Relaxed structures from a DFT study of interstitial O near the interface of amorphous ZrO2 on amorphous Al2O3

They can include metastable forms and reference structures, such as a clean host or a free molecule. Learned potentials proposed many of the starting structures, and made any amorphous part.

A periodic cell (Al52O159Zr40, charge -1, net moment 1 μB), relaxed in r2SCAN:
251
Lattice="11 0 0 0 11 0 0 0 23.5601" pbc="T T T"
Al 3.306 7.089 0.069
O 0.754 4.474 0.173
Zr 0.05 6.516 0.171
Zr 4.644 2.179 0.408
O 7.157 7.26 0.393
Zr 1.128 9.426 0.376
O 2.332 0.117 0.545
O 3.745 5.359 0.528
O 9.63 3.054 0.555
Zr 8.15 1.742 0.817
O 10.14 8.244 1.049
Zr 8.092 8.888 1.048
Zr 4.536 9.915 1.053
O 1.692 7.49 1.279
O 4.409 7.686 1.42
O 8.656 10.889 1.355
O 7.423 4.977 1.592
O 0.918 1.931 1.658
O 6.362 9.768 1.756
Zr 5.32 5.707 1.932
O 4.368 0.99 1.977
O 5.001 3.596 1.99
O 10.288 5.826 2.116
Zr 0.083 3.786 2.226
O 0.789 9.777 2.379
O 6.973 1.543 2.546
Zr 2.131 0.541 2.723
O 3.347 9.789 2.678
Zr 10.671 7.995 3.078
O 8.554 8.876 3.098
Zr 2.989 7.843 3.268
O 1.577 4.196 3.365
Zr 8.304 5.299 3.41
O 3.918 6.04 3.412
O 6.65 6.672 3.375
Zr 7.488 10.732 3.499
Zr 5.251 2.33 3.581
O 9.532 3.591 3.574
O 1.27 7.006 4.008
O 9.185 0.727 4.056
O 3.338 1.568 4.073
O 6.966 3.864 4.168
O 1.059 0.719 4.442
O 9.442 6.891 4.388
O 6.083 9.483 4.415
O 4.465 3.849 4.69
Zr 2.743 4.922 4.832
Zr 7.52 7.907 4.853
Zr 8.434 2.454 5.005
O 10.905 8.929 4.954
O 6.617 1.335 5.09
O 3.497 8.354 5.113
O 8.429 9.775 5.534
Zr 10.445 10.836 5.458
O 7.614 5.925 5.643
Zr 2.455 1.334 5.91
Zr 5.909 4.725 5.965
O 2.042 3.337 6.069
Zr 0.011 7.117 6.1
Zr 4.847 9.397 6.126
O 4.271 0.371 6.193
O 10.011 1.837 6.235
O 10.381 5.163 6.431
O 1.726 5.896 6.371
O 4.218 5.819 6.519
O 6.591 8.271 6.639
O 7.839 3.47 6.651
O 1.391 10.863 6.781
O 5.055 3.186 7.078
Zr 5.877 1.385 7.437
Zr 8.573 5.267 7.536
O 1.157 8.115 7.457
Zr 7.897 9.695 7.54
O 9.979 10.378 7.463
Zr 0.88 4.184 7.612
O 9.374 7.39 7.591
O 7.879 0.805 7.723
O 6.511 5.243 7.933
Zr 2.921 6.894 7.875
O 3.808 8.754 7.927
O 5.895 10.321 7.897
O 0.96 2.165 8.225
Zr 9.723 1.63 8.296
Zr 0.728 9.866 8.43
O 9.971 3.823 8.489
O 3.983 0.981 8.732
Zr 5.059 4.247 8.94
O 1.391 5.722 8.851
O 3.121 3.585 9.012
O 6.206 2.454 9.213
O 4.294 6.145 9.356
O 8.395 9.328 9.497
Zr 4.313 10.053 9.496
O 10.672 0.371 9.644
O 8.626 5.689 9.577
Zr 2.378 1.879 9.69
O 2.188 10.488 9.793
Zr 9.426 7.542 9.958
O 0.139 8.609 10.048
O 9.023 2.248 10.156
O 2.484 7.601 10.181
O 5.812 8.56 10.152
O 5.786 0.021 10.62
O 0.935 3.938 10.647
Zr 9.59 4.152 10.672
O 5.469 4.097 11.026
Zr 1.547 5.927 10.961
Zr 4.508 7.291 11.024
Zr 5.746 1.949 11.106
Zr 7.251 9.693 11.18
O 10.499 6.167 11.314
O 3.774 1.781 11.387
Zr 10.125 0.955 11.506
Zr 1.625 9.182 11.53
O 3.743 9.227 11.489
O 1.321 1.537 11.626
O 8.411 7.973 11.637
O 8.086 0.494 11.924
O 8.126 4.396 12.073
Al 6.435 4.855 12.25
O 3.265 5.987 12.178
O 6.162 6.598 12.194
O 10.259 2.882 12.307
Al 0.969 3.284 12.3
O 10.923 10.184 12.284
O 1.23 7.485 12.684
Al 2.761 1.294 12.814
O 6.405 2.232 12.991
O 0.853 4.945 13.131
Al 7.497 7.404 13.137
O 6.886 9.173 13.168
Al 10.779 6.463 13.294
O 2.084 10.552 13.342
Al 8.027 1.417 13.54
O 2.238 2.91 13.519
O 8.927 6.303 13.619
O 4.213 0.676 13.781
O 9.753 0.824 13.804
Al 2.884 6.566 13.833
O 6.574 4.669 14.022
Al 0.259 10.746 14.023
Al 8.34 4.598 14.096
O 3.477 8.241 14.203
Al 5.539 1.603 14.409
O 8.587 2.882 14.444
Al 3.524 10.063 14.4
O 4.501 6.004 14.599
O 6.946 0.547 14.722
Al 1.567 4.058 14.817
Al 6.794 9.786 14.83
Al 10.183 2.211 15.039
O 0.017 6.855 15.035
O 6.736 7.432 14.965
O 0.784 1.218 15.055
Al 4.887 7.648 15.233
O 10.824 3.919 15.341
Al 5.388 4.69 15.29
O 2.223 5.666 15.26
O 10.714 9.666 15.295
O 5.141 2.904 15.545
O 5.135 9.553 15.465
O 8.156 9.313 15.837
O 8.465 5.208 15.929
O 2.983 10.787 15.93
Al 2.093 1.298 16.231
O 2.32 3.121 16.17
Al 10.296 5.6 16.215
Al 8.024 7.542 16.244
Al 0.015 8.249 16.341
O 9.575 1.281 16.444
Al 9.389 10.449 16.521
O 9.619 7.274 16.913
O 4.252 7.396 16.878
O 5.847 4.902 17.049
Al 2.211 6.229 16.956
Al 4.286 10.322 17.163
O 5.222 0.768 17.332
Al 5.45 2.432 17.285
O 1.572 7.897 17.252
Al 7.65 4.597 17.386
O 0.595 5.531 17.445
O 7.208 2.832 17.488
Al 8.464 1.633 17.724
O 10.465 9.823 17.741
O 7.157 7.229 17.761
O 8.011 10.967 17.815
O 2.398 1.51 17.941
Al 2.45 3.345 17.95
O 3.11 5.136 18.038
Al 5.454 7.666 18.101
O 9.489 4.385 18.21
O 5.489 9.398 18.265
O 2.929 10.066 18.386
O 4.357 3.152 18.558
Al 4.82 4.96 18.577
Al 2.041 8.647 18.797
Al 6.917 10.206 18.912
O 1.051 3.562 19.08
O 7.738 5.097 19.142
Al 0.073 5.127 19.159
O 9.098 2.023 19.297
O 5.158 6.521 19.376
Al 8.071 7.033 19.384
Al 10.674 10.39 19.374
Al 2.618 0.494 19.46
O 9.762 6.745 19.736
O 7.752 8.862 19.712
O 0.818 0.644 19.798
Al 8.836 3.747 19.838
O 0.63 8.975 19.825
O 1.144 6.228 20.118
O 3.004 7.943 20.122
O 6.673 0.411 20.256
O 2.705 2.04 20.423
Al 0.937 2.346 20.384
O 5.418 4.374 20.39
Al 3.99 3.188 20.538
Al 0.034 7.537 20.614
O 9.441 10.784 20.561
Al 8.244 1.228 20.703
O 10.264 4.165 20.785
O 3.702 10.643 20.769
O 7.802 2.997 21.045
Al 2.705 6.31 20.964
O 7.221 6.913 21.038
Al 5.682 6.038 21.154
O 3.031 4.525 21.298
Al 5.256 0.252 21.425
Al 7.245 8.637 21.406
Al 3.923 8.874 21.356
O 5.041 2.192 21.586
O 5.647 9.325 21.616
Al 6.36 3.428 21.849
O 4.304 6.934 21.91
O 0.451 2.389 22.12
O 0.096 8.039 22.314
Al 9.524 10.61 22.311
O 8.45 0.99 22.474
Al 10.349 3.81 22.605
O 6.377 5.052 22.567
O 1.953 6.307 22.629
O 8.413 9.259 22.562
O 9.412 5.455 22.964
O 3.123 8.881 23.043
Al 2.502 4.511 23.075
O 0.063 10.922 23.068
O 5.126 0.287 23.206
O 2.781 2.741 23.399
Al 1.279 1.498 23.481
O 6.577 2.674 23.497
Al 7.735 5.668 23.526

A periodic cell (Al52O159Zr40, charge -2), relaxed in r2SCAN:
251
Lattice="11 0 0 0 11 0 0 0 23.5601" pbc="T T T"
O 0.751 4.468 0.139
Al 3.329 7.096 0.066
Zr 0.056 6.517 0.161
Zr 4.691 2.219 0.41
O 7.154 7.269 0.432
Zr 1.147 9.421 0.38
O 9.656 3.061 0.506
O 2.343 0.108 0.562
O 3.75 5.373 0.554
Zr 8.172 1.748 0.788
O 10.141 8.269 1.046
Zr 4.511 9.947 1.025
Zr 8.079 8.918 1.058
O 1.704 7.503 1.277
O 4.409 7.731 1.412
O 8.644 10.911 1.381
O 0.903 1.932 1.644
O 7.438 5.002 1.584
O 6.338 9.8 1.753
Zr 5.337 5.756 1.909
O 4.33 1.056 1.981
O 5.015 3.65 1.98
O 10.254 5.849 2.108
Zr 0.025 3.789 2.175
O 0.815 9.755 2.402
O 6.926 1.591 2.468
O 3.365 9.84 2.681
Zr 2.119 0.578 2.753
O 1.598 4.311 3.146
Zr 10.623 8.024 3.064
O 8.518 8.918 3.105
Zr 2.955 7.919 3.243
O 6.637 6.724 3.342
Zr 8.264 5.337 3.409
O 3.919 6.135 3.405
Zr 7.388 10.792 3.466
Zr 5.189 2.375 3.579
O 9.479 3.61 3.56
O 1.233 7.029 3.995
O 9.097 0.774 4.063
O 3.315 1.567 4.127
O 6.899 3.911 4.185
O 0.966 0.794 4.408
O 9.377 6.931 4.387
O 6.002 9.537 4.433
O 4.359 3.901 4.7
Zr 2.634 5.029 4.699
O 6.53 1.346 4.948
Zr 7.433 7.963 4.853
O 10.851 8.976 4.947
Zr 8.32 2.49 4.972
O 3.399 8.455 5.114
Zr 10.367 10.88 5.44
O 8.376 9.794 5.546
O 7.48 5.972 5.647
O 1.789 3.442 5.724
Zr 2.312 1.447 5.968
Zr 5.751 4.766 6.014
Zr 10.939 7.165 6.056
O 9.974 1.932 6.221
Zr 4.727 9.473 6.17
O 1.627 5.946 6.316
O 4.097 0.451 6.364
O 10.249 5.234 6.355
O 4.134 5.924 6.538
O 6.482 8.336 6.638
O 7.741 3.471 6.669
O 1.228 10.902 6.694
O 4.823 3.279 7.226
Zr 0.804 4.175 7.385
Zr 8.461 5.273 7.469
O 1.063 8.12 7.472
Zr 7.756 9.769 7.524
O 9.842 10.515 7.511
O 7.681 0.876 7.641
O 9.258 7.435 7.567
Zr 5.629 1.449 7.68
O 6.405 5.296 7.926
Zr 2.835 6.93 7.896
O 1.606 2.324 7.972
O 3.737 8.783 7.98
O 5.787 10.344 7.961
Zr 9.465 1.669 8.2
O 9.984 3.778 8.404
Zr 0.657 9.949 8.378
O 1.698 5.363 8.754
O 4.027 1.006 9.036
Zr 5.034 4.358 9.097
O 6.131 2.537 9.306
O 10.873 0.796 9.496
O 8.449 5.648 9.48
O 8.232 9.409 9.478
O 4.213 6.2 9.568
Zr 4.283 10.043 9.625
O 2.089 10.518 9.735
Zr 9.262 7.578 9.773
Zr 2.159 1.807 9.921
O 10.878 8.802 9.896
O 3.496 3.295 10.006
O 8.822 2.255 10.057
O 2.163 7.529 10.073
O 5.726 8.586 10.327
O 0.835 3.752 10.565
Zr 9.489 4.116 10.551
O 5.773 0.09 10.737
O 10.466 6.137 10.814
Zr 1.574 5.793 10.893
Zr 5.201 2.044 11.102
O 5.57 4.187 11.124
Zr 4.429 7.322 11.291
Zr 7.202 9.755 11.252
Zr 10.022 0.989 11.425
Zr 1.403 9.155 11.411
O 3.525 9.15 11.39
O 8.428 7.913 11.596
O 3.474 1.277 11.693
O 1.083 1.519 11.856
O 8.094 0.493 11.965
O 8.225 4.597 12.125
O 10.036 2.875 12.202
O 10.759 10.214 12.176
Al 0.738 3.331 12.307
Al 6.514 4.925 12.319
O 6.144 6.653 12.292
O 3.022 6.115 12.359
O 0.758 7.585 12.406
Al 10.44 6.461 12.645
O 0.469 5.047 12.816
O 6.144 2.109 12.958
Al 2.431 1.307 13.168
Al 7.529 7.458 13.162
O 7.008 9.205 13.239
O 1.962 10.365 13.306
O 2.084 3.164 13.434
Al 7.917 1.457 13.519
O 9.008 6.413 13.682
O 9.732 0.847 13.805
O 3.966 8.165 13.885
Al 0.18 10.731 13.908
Al 8.394 4.632 14.146
O 6.625 4.679 14.056
Al 2.857 6.657 14.116
O 3.699 1.226 14.446
O 8.589 2.889 14.434
Al 5.394 1.607 14.526
Al 2.801 9.372 14.532
O 6.894 0.579 14.734
O 1.008 1.219 14.802
O 4.452 5.936 14.786
O 6.898 7.294 14.932
O 1.729 8.016 14.906
Al 6.911 9.822 14.917
Al 10.206 2.147 15.003
Al 1.619 3.94 14.955
Al 5.107 7.621 15.22
O 2.039 5.592 15.313
O 10.773 9.744 15.286
O 10.862 3.832 15.36
Al 5.492 4.701 15.389
O 5.403 9.399 15.646
O 5.328 2.962 15.662
O 8.308 9.233 15.827
Al 2.534 1.169 15.986
O 8.496 5.2 15.96
O 2.954 10.369 15.952
Al 8.329 7.386 16.086
O 2.477 3.061 16.174
O 10.126 7.076 16.23
Al 0.453 8.347 16.215
O 9.733 1.232 16.447
Al 10.289 5.186 16.55
Al 9.514 10.375 16.532
O 4.427 7.419 16.881
Al 2.269 6.123 17.043
O 5.181 0.706 17.115
O 5.973 4.975 17.116
Al 4.429 10.109 17.083
Al 5.568 2.334 17.329
Al 7.729 4.617 17.507
O 0.731 5.38 17.531
O 1.674 7.751 17.453
O 7.302 2.796 17.568
Al 8.623 1.64 17.729
O 7.489 7.207 17.692
O 10.582 9.691 17.734
O 2.579 1.376 17.807
O 8.149 10.957 17.831
Al 2.595 3.201 17.948
Al 5.724 7.643 18.02
O 9.596 4.304 18.053
O 3.248 5.071 18.083
O 5.666 9.369 18.305
O 3.104 9.946 18.413
O 4.493 3.087 18.584
Al 4.966 4.959 18.627
Al 2.172 8.586 18.884
Al 7.082 10.155 18.942
O 1.19 3.439 19.099
Al 0.196 4.972 19.209
O 9.22 2.036 19.315
O 7.677 5.092 19.25
Al 2.757 0.418 19.361
O 5.379 6.574 19.367
Al 10.778 10.308 19.358
Al 8.101 6.91 19.458
O 0.944 0.554 19.725
O 9.822 6.742 19.653
Al 8.855 3.802 19.757
O 7.824 8.786 19.765
O 0.739 8.933 19.887
O 1.19 6.151 20.16
O 3.085 7.862 20.194
O 6.767 0.385 20.26
O 2.817 1.95 20.371
Al 1.053 2.213 20.363
O 5.382 4.406 20.429
Al 4.027 3.169 20.541
O 9.53 10.764 20.527
Al 0.078 7.479 20.586
Al 8.328 1.25 20.683
O 10.291 4.197 20.731
O 3.799 10.596 20.766
O 7.859 3.003 21.016
Al 2.747 6.255 21.003
Al 5.76 6.051 21.162
O 7.331 6.89 21.183
O 3.031 4.467 21.344
Al 5.328 0.242 21.427
Al 7.307 8.619 21.448
Al 4.007 8.844 21.371
O 5.105 2.182 21.571
O 5.718 9.313 21.699
Al 6.41 3.431 21.817
O 4.371 6.904 21.953
O 0.496 2.365 22.073
O 0.085 8 22.3
Al 9.579 10.596 22.274
O 8.523 0.987 22.452
Al 10.376 3.809 22.538
O 6.395 5.031 22.582
O 8.462 9.276 22.591
O 1.984 6.306 22.65
O 9.43 5.456 22.945
O 3.141 8.886 23.036
Al 2.515 4.501 23.105
O 0.096 10.916 23.067
O 5.15 0.319 23.216
O 2.802 2.729 23.42
Al 1.306 1.497 23.479
O 6.624 2.679 23.468
Al 7.752 5.695 23.498

A periodic cell (Al52O159Zr40, charge -2), relaxed in r2SCAN:
251
Lattice="11 0 0 0 11 0 0 0 23.5601" pbc="T T T"
O 0.678 4.473 0.143
Al 3.278 7.09 0.086
Zr 0.004 6.533 0.16
Zr 1.098 9.443 0.387
O 2.288 0.135 0.548
Zr 4.619 2.224 0.454
O 9.565 3.071 0.518
O 7.083 7.219 0.521
O 3.709 5.368 0.56
Zr 8.112 1.733 0.786
O 10.091 8.269 1.031
Zr 8.037 8.899 1.02
Zr 4.489 9.938 1.045
O 1.628 7.514 1.306
O 4.371 7.729 1.415
O 8.608 10.904 1.397
O 0.822 1.924 1.648
O 7.408 4.966 1.632
O 6.318 9.778 1.744
Zr 5.331 5.764 1.913
O 4.317 1.039 2.006
O 4.998 3.643 2.01
O 10.22 5.848 2.112
Zr 10.992 3.789 2.182
O 0.747 9.793 2.381
O 6.924 1.57 2.538
Zr 2.09 0.597 2.749
O 3.299 9.841 2.659
O 1.583 4.302 3.114
Zr 10.635 8.017 3.052
O 8.5 8.9 3.068
Zr 2.947 7.912 3.253
O 3.904 6.13 3.39
O 6.583 6.678 3.403
Zr 8.283 5.321 3.453
Zr 7.443 10.768 3.462
Zr 5.19 2.386 3.628
O 9.495 3.614 3.614
O 1.247 6.992 4.003
O 9.095 0.789 4.148
O 3.281 1.629 4.099
O 6.933 3.887 4.259
O 0.976 0.788 4.417
O 9.41 6.96 4.378
O 6.038 9.578 4.421
O 4.352 3.927 4.694
Zr 2.603 5.028 4.678
Zr 7.471 7.949 4.832
O 10.917 8.971 4.922
O 6.51 1.438 5.121
Zr 8.376 2.497 5.068
O 3.403 8.505 5.079
O 8.43 9.735 5.513
Zr 10.408 10.859 5.483
O 7.622 5.922 5.587
O 1.793 3.461 5.727
Zr 5.737 4.934 5.927
Zr 2.32 1.467 5.959
Zr 0.007 7.187 6.078
Zr 4.76 9.485 6.143
O 4.125 0.468 6.262
O 10.112 1.911 6.304
O 10.322 5.216 6.329
O 1.682 5.957 6.342
O 4.17 6.069 6.418
O 6.529 8.293 6.6
O 1.284 10.916 6.71
O 8.011 3.386 6.845
O 5.012 3.417 7.184
Zr 5.75 1.481 7.448
Zr 0.847 4.218 7.431
O 7.779 0.831 7.548
Zr 8.579 5.307 7.489
O 1.14 8.161 7.467
Zr 7.818 9.731 7.499
O 9.89 10.395 7.467
O 9.401 7.342 7.622
O 6.535 5.448 7.76
O 5.855 10.379 7.839
Zr 2.889 6.946 7.901
O 1.744 2.4 8.003
O 3.802 8.818 7.964
Zr 9.388 1.844 8.227
Zr 0.677 10.003 8.399
O 10.08 3.875 8.55
O 4.151 1.056 8.848
O 1.702 5.443 8.787
O 6.399 2.495 9.112
Zr 5.41 4.402 9.06
O 10.759 0.815 9.44
O 4.373 6.157 9.424
O 8.352 9.312 9.411
Zr 4.353 10.136 9.55
O 8.343 5.694 9.552
O 2.157 10.581 9.723
Zr 2.464 1.982 9.881
Zr 9.417 7.514 9.86
O 0.032 8.752 9.906
O 4.007 3.293 9.995
O 2.387 7.557 10.088
O 8.839 2.379 10.219
O 5.781 8.637 10.203
O 5.975 0.119 10.518
O 10.559 5.891 10.716
O 1.663 3.809 10.768
Zr 9.25 4.28 10.774
Zr 5.543 2.044 10.936
O 6.2 4.139 11.026
Zr 1.569 5.856 10.976
Zr 4.448 7.353 11.086
Zr 7.299 9.731 11.132
Zr 10.191 1.116 11.402
Zr 1.548 9.204 11.398
O 3.658 9.254 11.423
O 3.747 1.264 11.476
O 8.42 7.916 11.556
O 1.303 1.492 11.721
O 8.272 0.402 11.9
O 10.395 3.11 12.117
O 10.909 10.272 12.136
O 3.135 6.332 12.274
O 6.125 6.683 12.281
O 0.718 7.632 12.349
Al 1.159 3.301 12.376
Al 6.509 5.001 12.471
O 8.323 4.899 12.577
Al 2.744 1.091 12.915
O 6.352 2.01 12.887
Al 7.501 7.562 13.108
O 6.886 9.259 13.124
O 1.3 4.905 13.245
O 2.036 10.432 13.381
Al 8.006 1.231 13.495
O 9.862 0.875 13.72
O 2.238 2.657 13.685
Al 10.693 7.742 13.794
O 4.167 0.522 13.924
Al 0.266 10.718 13.929
Al 2.484 6.403 14.03
O 6.484 4.442 14.146
O 8.995 7.25 14.068
Al 8.238 4.346 14.295
O 3.365 8.128 14.257
Al 5.538 1.468 14.372
O 8.554 2.681 14.454
O 4.457 5.835 14.489
Al 3.466 9.917 14.488
O 6.951 0.414 14.749
Al 1.618 3.909 14.919
O 0.895 7.117 14.896
O 6.633 7.486 14.907
O 10.758 9.293 14.864
Al 6.733 9.616 14.871
Al 10.191 2.07 15.082
Al 4.788 7.463 15.143
O 0.722 0.991 15.226
O 10.815 3.79 15.39
Al 5.206 4.529 15.354
O 2.424 5.337 15.547
O 5.063 9.466 15.499
O 5.106 2.69 15.629
O 8.427 5.166 15.871
Al 8.249 7.337 15.887
O 8.148 9.221 15.89
O 2.941 10.648 16.037
Al 2.065 1.15 16.348
O 2.257 2.941 16.296
Al 0.267 8.185 16.329
O 9.486 1.177 16.449
Al 10.252 5.192 16.584
O 9.898 7.053 16.57
Al 9.165 10.399 16.68
O 4.252 7.16 16.833
O 5.751 4.837 17.069
Al 2.348 6.124 17.108
Al 4.288 10.187 17.194
Al 5.47 2.274 17.377
O 1.679 7.795 17.382
O 7.185 2.848 17.531
Al 7.572 4.766 17.478
O 10.539 9.752 17.548
O 5.345 0.569 17.62
O 0.714 5.411 17.553
O 7.338 6.964 17.567
Al 8.461 1.686 17.749
Al 5.593 7.46 17.915
O 8.016 10.981 17.94
O 2.492 1.394 18.037
Al 2.485 3.24 18.045
O 9.496 4.373 18.064
O 5.486 9.177 18.136
O 3.137 5.038 18.301
O 2.971 9.966 18.473
O 4.399 3.035 18.636
Al 4.883 4.866 18.701
Al 6.712 10.237 18.832
Al 2.071 8.57 18.889
O 1.05 3.419 19.146
Al 0.09 4.969 19.21
O 9.121 2.044 19.309
O 7.519 5.068 19.26
Al 10.656 10.302 19.281
O 5.287 6.514 19.351
Al 7.943 6.924 19.41
Al 2.647 0.395 19.53
O 7.562 8.809 19.605
O 9.652 6.794 19.681
O 0.811 0.522 19.778
Al 8.725 3.809 19.756
O 0.573 8.895 19.771
O 1.049 6.152 20.193
O 2.962 7.859 20.215
O 6.626 0.358 20.29
Al 0.911 2.199 20.407
O 2.669 1.929 20.529
O 5.263 4.382 20.5
O 9.411 10.714 20.474
Al 3.897 3.147 20.629
Al 10.935 7.483 20.59
Al 8.211 1.213 20.663
O 10.154 4.202 20.741
O 3.702 10.572 20.824
O 7.724 2.961 20.985
Al 2.629 6.238 21.008
O 7.222 6.944 21.149
Al 5.692 6.049 21.176
Al 7.211 8.682 21.336
O 2.905 4.465 21.375
Al 3.926 8.802 21.407
Al 5.233 0.235 21.482
O 5 2.171 21.627
O 5.623 9.312 21.718
Al 6.32 3.42 21.842
O 4.293 6.902 21.945
O 0.379 2.374 22.106
Al 9.521 10.571 22.23
O 0.027 8.021 22.284
O 8.469 0.969 22.433
O 8.372 9.26 22.536
Al 10.286 3.825 22.553
O 6.376 5.037 22.584
O 1.921 6.321 22.678
O 9.37 5.473 22.959
O 0.035 10.902 23.028
Al 2.444 4.508 23.142
O 3.081 8.877 23.063
O 5.113 0.323 23.255
Al 1.235 1.508 23.484
O 2.728 2.742 23.46
O 6.557 2.673 23.491
Al 7.71 5.664 23.556
